the tungsten niobium carbide WNbC2 (P-6m2) (with the lattice vectors of TaNbC2) was studied in GGA-PBEsol, where its electronic density of states near the Fermi level (within about 0.2 eV) equals 0.531 states/eV per atom, its average Fermi velocity equals 3.541 10⁵ m/s, its unscreened plasma energy averaged over polarisation directions equals 4.298 eV, its intraband plasma energy for polarisation parallel to the basal plane equals 5.037 eV, its Drude plasma frequency for light polarized along c equals 2.163 eV and its directionally averaged resistivity–mean free path product equals 11.27 10⁻¹⁶ Ω m².